r2SCAN predicts that diffusion of the pair of substitutional Cl and a vacancy on N sites along the (10-12) twin boundary in WC-type TaN (remark: not checked against measurements; not relaxed in its magnetic state) has a defect segregation energy, E_seg, from the TaN bulk to the boundary (negative for attraction) of -4.56 eV.